Simulation summary

Q: What does vdW-DF-cx give for Sn [P63/mmc]?
A: The density of states within about 0.2 eV of the Fermi energy is 0.039 states/eV per atom.